Simulation summary

TaV2ReS8 (P2/m), on the lattice of TaW2ReS8
functional: r2SCAN+D3(BJ)
mean nearest-neighbour distance: 2.368 angstrom
average V-site bond length (6 nearest neighbors): 2.360 angstrom

stannous oxide (SnO) (P4/nmm, no. 129), on the lattice of PbO
functional: r2SCAN+rVV10
mean nearest-neighbour distance: 2.278 angstrom
average Sn-site bond length (4 nearest neighbors): 2.278 angstrom

Zr2MoRh3 (R-3m), +3% biaxial strain in the (0001) plane, other dimensions held
functional: PBE
mean nearest-neighbour distance: 2.734 angstrom
shortest Zr–neighbor distance in the first coordination shell: 2.989 angstrom
d_max from Zr to its first coordination shell: 3.312 angstrom

Sb2SeTe2, sheet, +2.4% biaxial strain in its plane
functional: PBEsol
mean nearest-neighbour distance: 2.958 angstrom
thickness d from the bottommost to the topmost atom: 7.050 angstrom
shortest Te–neighbor distance in the first coordination shell: 2.994 angstrom
d_max from Te to its first coordination shell: 3.151 angstrom

NiCO3 (R-3c), +1% biaxial strain in the (0001) plane, other dimensions held
functional: r2SCAN
mean nearest-neighbour distance: 1.450 angstrom
shortest C–neighbor distance in the first coordination shell: 1.292 angstrom
d_max from C to its first coordination shell: 1.292 angstrom

V3Mn3Sn2 (Pm), +2% uniaxial strain along [010], other dimensions held
functional: PBEsol
remark: doubtful
mean nearest-neighbour distance: 2.417 angstrom
shortest V–neighbor distance in the first coordination shell: 2.263 angstrom
d_max from V to its first coordination shell: 3.089 angstrom

ZrSi2O6 (C222, no. 21), +3% shear strain between [001] and [100]
functional: PBE
mean nearest-neighbour distance: 1.667 angstrom
shortest Si–neighbor distance in the first coordination shell: 1.626 angstrom
d_max from Si to its first coordination shell: 1.633 angstrom

ZrPtSi (Pnma, no. 62), +5.4% shear strain between [001] and [010]
functional: PBE
mean nearest-neighbour distance: 2.547 angstrom
shortest Zr–neighbor distance in the first coordination shell: 2.745 angstrom
d_max from Zr to its first coordination shell: 3.502 angstrom

PbSi3 (R3m), on the lattice of SnSi3
functional: PBEsol
mean nearest-neighbour distance: 2.396 angstrom
average Pb-site bond length (4 nearest neighbors): 2.569 angstrom

PtFe (Pm-3m, no. 221), on the lattice of MnFe
functional: PBEsol
mean nearest-neighbour distance: 2.401 angstrom
average Pt-site bond length (8 nearest neighbors): 2.401 angstrom

LiIn (Fd-3m), on the lattice of LiCd
functional: PBE
mean nearest-neighbour distance: 2.909 angstrom
average In-site bond length (8 nearest neighbors): 2.909 angstrom

H4MgO2Cl2 (C2/m, no. 12), on the lattice of H4FeO2Cl2
functional: PBE
mean nearest-neighbour distance: 1.376 angstrom
average Mg-site bond length (2 nearest neighbors): 2.047 angstrom

HfSSe, 2D form
functional: PBEsol
mean nearest-neighbour distance: 2.563 angstrom
thickness d from the bottommost to the topmost atom: 3.241 angstrom
a-axis length: 3.650 angstrom
lattice constant b: 18.93 angstrom
average Hf-site bond length (6 nearest neighbors): 2.591 angstrom

CsCl-type LuAu, on the lattice of YAu
functional: PBEsol
mean nearest-neighbour distance: 3.074 angstrom
average Lu-site bond length (8 nearest neighbors): 3.074 angstrom

beta-germanium(IV) nitride (P63/m, no. 176), +3% uniaxial strain along [0001], other dimensions held
functional: PBEsol
mean nearest-neighbour distance: 1.858 angstrom
shortest Ge–neighbor distance in the first coordination shell: 1.852 angstrom
d_max from Ge to its first coordination shell: 1.877 angstrom

YAl3Ga2N6 (P3m1), -3.6% biaxial strain in the (0001) plane, other dimensions held
functional: PBEsol
mean nearest-neighbour distance: 2.051 angstrom
shortest Y–neighbor distance in the first coordination shell: 2.265 angstrom
d_max from Y to its first coordination shell: 2.266 angstrom